DFT results

compound, space group, case, theory, remark, ²⁹Si A-tensor principal component of least magnitude [MHz], intermediate-magnitude principal value of the ²⁹Si hyperfine tensor [MHz], largest-magnitude principal value of the ²⁹Si hyperfine tensor [MHz]
diamond cubic Si, -, "Fe in an interstitial position paired with Zn at a substitutional site, charge 0, spin 2, about Cs symmetry, nucleus: Si with 3 Si at 2.34 to 2.35 Å, 1 Zn at 2.43 Å and 1 Fe at 2.74 Å, 2.74 Å from the atom with the most spin", HSE06, the isotropic part lacks core polarization, -12.4, -12.9, -16.9
4H-SiC, -, "Ni in an interstitial position, 4H polytype, charge +1, spin 1/2, about Cs symmetry, nucleus: Si with 4 C at 1.85 to 2.00 Å and 1 Ni at 2.26 Å, 2.26 Å from the atom with the most spin", HSE06, the isotropic part lacks core polarization, 3.62, 4.88, -11.8
α-quartz SiO2, P3221, "B on Si's site next to interstitial Cu, charge -1, spin 1/2, about C2 symmetry, nucleus: Si with 4 O at 1.65 to 1.71 Å and 1 Cu at 2.34 Å, 2.34 Å from the atom with the most spin", HSE06, this charge is never the stable one; the isotropic part lacks core polarization, -288, -294, -357
beta-Si3N4, P6_3/m, "C replacing Si paired with B replacing Si, charge +1, spin 1, about Cs symmetry, nucleus: Si with 4 N at 1.70 to 1.81 Å, 1.81 Å from the atom with the most spin", HSE06, the isotropic part lacks core polarization, 20.2, 21.2, 22.6
sinoite (Si2N2O), -, "H in an interstitial position paired with antisite O on the N sublattice, charge +1, spin 1/2, about C1 symmetry, nucleus: Si with 1 O at 1.62 Å and 3 N at 1.72 to 1.73 Å, 2.85 Å from the atom with the most spin", HSE06, this charge is never the stable one; the isotropic part lacks core polarization, -0.61, -0.66, -2.26
zinc blende SiGe, -, "Ge monovacancy, an ordered alloy, charge -3, spin 1/2, about C2v symmetry, nucleus: Si with 4 Ge at 2.40 to 2.43 Å, 4.32 Å from the atom with the most spin, mean of 4 alike", HSE06, "a lower, rearranged state exists; the state is in doubt; the isotropic part lacks core polarization", -11.9, -12.2, -18.6